Calculated properties

Compound & System & Functional & Remark & Result \\
\hline
(2×1)-reconstructed Si(100) surface with each dimer atom capped by a single F & etch step (*Si)SiF3 + H2O(g) → *SiH + SiF3(OH)(g) (H2O breaking the last Si-Si back bond; once the site has reacted with 2 F2), 1.18 nm² slab model & r2SCAN+rVV10 & its k-points omit Γ, so the gap may be too wide; may include the relief of strain in an etched pit & position of the slab's highest occupied electronic level after the step and loss of any gaseous product (vacuum level set to zero) -6.77 eV; lowest unoccupied eigenvalue of the reacted slab, referenced to the vacuum level, with no gas-phase products present -5.15 eV \\
α-cristobalite SiO2(101) with 4.9 single silanols per nm² & etch step (*O)3Si(CH3) + HF(g) + H2O(g) → (*O)2SiF(CH3) + *OH + H2O(g) (HF breaking the Si-O back bond, with H2O as the proton's relay), 1.63 nm² cell & r2SCAN+rVV10 & - & energy of the highest occupied state of the initial slab, referenced to vacuum -7.98 eV; lowest unoccupied level of the slab relative to the vacuum level before reaction -1.35 eV; position of the slab's highest occupied electronic level after the step and loss of any gaseous product (vacuum level set to zero) -7.61 eV; lowest unoccupied eigenvalue of the reacted slab, referenced to the vacuum level, with no gas-phase products present -1.28 eV \\